Within SCAN, tetragonal Ru2Ni [No. 129] (+2% (100) biaxial strain) is found to have a D(E) averaged from about 0.2 eV below to about 0.2 eV above EF of 1.281 states/eV per atom.

BaNi2AsSb [I4mm] (+1.5% uniaxial strain along [001]) was studied in GGA-PBEsol, where its D(E) averaged from about 0.2 eV below to about 0.2 eV above EF equals 0.712 states/eV per atom, its elastic strain energy equals 0.382 meV per atom and its σ_uniaxial (tensile > 0) equals 0.341 GPa.

rhombohedral NiCu4 [No. 166] was studied in MS2, where its D(E) averaged from about 0.2 eV below to about 0.2 eV above EF equals 0.472 states/eV per atom.

Within WC, rhombohedral TiCrC2 [No. 166] (+1.5% (0001) biaxial strain) is found to have a D(E) averaged from about 0.2 eV below to about 0.2 eV above EF of 0.547 states/eV per atom and an average band velocity magnitude at EF of 2.698 10⁵ m/s.

trigonal Ni2CuInSb [No. 156] was studied in GGA-PBE, where its D(E) averaged from about 0.2 eV below to about 0.2 eV above EF equals 0.358 states/eV per atom.

Within GGA-PBEsol, orthorhombic Pt3Cd3In2 [No. 25] (fixed Pt3Cd3Ge2 cell) is found to have a D(E) averaged from about 0.2 eV below to about 0.2 eV above EF of 0.310 states/eV per atom.

Within PBE+D3(BJ), tetragonal Sn2SiO2 [No. 119] is found to have a D(E) averaged from about 0.2 eV below to about 0.2 eV above EF of 0.347 states/eV per atom.

Within DFT-LDA, Ag3Cu2NiSn2 [R3m] is found to have a D(E) averaged from about 0.2 eV below to about 0.2 eV above EF of 0.358 states/eV per atom.

Within DFT-LDA, trigonal RuIr2Si6 [No. 164] is found to have a D(E) averaged from about 0.2 eV below to about 0.2 eV above EF of 0.472 states/eV per atom.

Within DFT-LDA, trigonal CdSiCO [No. 156] is found to have a D(E) averaged from about 0.2 eV below to about 0.2 eV above EF of 0.634 states/eV per atom and an average band velocity magnitude at EF of 3.041 10⁵ m/s.

Within r²SCAN, tetragonal CaTe3 [No. 123] (remark: doubtful) is found to have a D(E) averaged from about 0.2 eV below to about 0.2 eV above EF of 0.265 states/eV per atom.

Within rev-vdW-DF2, rhombohedral PbSi4CGe4 [No. 160] (pressurized to 4 GPa) is found to have a D(E) averaged from about 0.2 eV below to about 0.2 eV above EF of 0.233 states/eV per atom.

A 2D form of NbWTe4 (uniaxial Δa/a0 = +2%, with a the shortest lattice vector) was studied in GGA-PBEsol (remark: doubtful: the average over energy may be far from the value at the Fermi level itself, and can even change the other way), where its D(E) averaged from about 0.2 eV below to about 0.2 eV above EF equals 0.666 states/eV per atom.

rhombohedral trinickel disulfide was studied in GGA-PBEsol, where its D(E) averaged from about 0.2 eV below to about 0.2 eV above EF equals 0.417 states/eV per atom.

cubic TiN (titanium mononitride) [No. 225] (fixed ZrN cell) was studied in GGA-PBEsol, where its D(E) averaged from about 0.2 eV below to about 0.2 eV above EF equals 0.574 states/eV per atom and its average band velocity magnitude at EF equals 5.572 10⁵ m/s.

hexagonal CoAg [No. 187] was studied in GGA-PBE, where its D(E) averaged from about 0.2 eV below to about 0.2 eV above EF equals 1.033 states/eV per atom, its average band velocity magnitude at EF equals 3.317 10⁵ m/s, its spin polarization P close to the Fermi level equals -70.59 % and its max. atomic spin moment ms equals 1.783 μB.

rhombohedral HfZr4CN4 [No. 160] was studied in GGA-PBE, where its D(E) averaged from about 0.2 eV below to about 0.2 eV above EF equals 0.316 states/eV per atom.

Within r²SCAN, epsilon-zirconium dihydride [No. 139] is found to have a D(E) averaged from about 0.2 eV below to about 0.2 eV above EF of 0.200 states/eV per atom and an average band velocity magnitude at EF of 4.486 10⁵ m/s.

monoclinic NbW2Mo [No. 10] (+1% (001) biaxial strain) was studied in GGA-PBE, where its D(E) averaged from about 0.2 eV below to about 0.2 eV above EF equals 0.431 states/eV per atom, its average band velocity magnitude at EF equals 7.437 10⁵ m/s, its elastic strain energy equals 4.232 meV per atom and its ⟨σ∥⟩ (tension positive) equals 4.060 GPa.

Within GGA-PBEsol, Ru2PtCuAl2 [P4/mmm] (remark: doubtful: the average over energy may be far from the value at the Fermi level itself, and can even change the other way) is found to have a D(E) averaged from about 0.2 eV below to about 0.2 eV above EF of 0.910 states/eV per atom.

tetragonal Mn2Fe2PtNi5 [No. 99] (under uniaxial strain of +1% in the [001] direction, other dimensions fixed) was studied in GGA-PBEsol, where its D(E) averaged from about 0.2 eV below to about 0.2 eV above EF equals 1.001 states/eV per atom, its spin polarization P close to the Fermi level equals -45.58 % and its max. atomic spin moment ms equals 3.389 μB.

cubic AuLiGa2 [No. 225] was studied in LDA+SOC, where its D(E) averaged from about 0.2 eV below to about 0.2 eV above EF equals 0.285 states/eV per atom and its average band velocity magnitude at EF equals 10.00 10⁵ m/s.

tetragonal YCo2Si2 [No. 139] was studied in GGA-PBE, where its D(E) averaged from about 0.2 eV below to about 0.2 eV above EF equals 0.532 states/eV per atom.

hexagonal Cd3Al2Si3C2 [No. 187] (pressurized to 3 GPa) was studied in r2SCAN+D3(BJ), where its D(E) averaged from about 0.2 eV below to about 0.2 eV above EF equals 0.395 states/eV per atom.